monoclinic HfO2 [P21/c], Vac_Hf-W_Hf associate, charge -1, spin 1/2, about C1 symmetry; PBEsol on HSE06 geometries (remark: this charge is never the stable one); total spin population on the Hf atoms: -0.02 electrons; total spin population on the O atoms: 1.02 electrons; total spin population on the W atoms: 0.00 electrons